[MACE-MPA-0 (machine-learned potential)] Ru2FeSn (Fm-3m), neutral Sn-on-Ru antisite, 32-atom cell, from the pure elements: formation enthalpy = 1.9 eV
[r2SCAN+rVV10] trigonal MoNbSe3Te (P3m1), neutral antisite Mo on the Se sublattice (MoSe) (site 2 of 3), under +0.8% of biaxial strain in the (0001) plane (on the ordered crystal's own axes), 24-atom cell, from the pure elements (remark: doubtful: it includes the strain energy of another functional's geometry): formation enthalpy = 3.8 eV
[MACE-MPA-0+D3(BJ) (machine-learned potential)] monoclinic Al6GaScN8 (C2/m), neutral vacant Al site (VAl) (site 2 of 3), 48-atom cell, from the pure elements: formation enthalpy = 5.9 eV
[DFT (r2SCAN)] orthorhombic ZrHfH4 (Imma), neutral vacant H site (VH) (next to 6 H, 3 Hf and 1 Zr), 24-atom cell, from the pure elements: formation enthalpy = 0.8 eV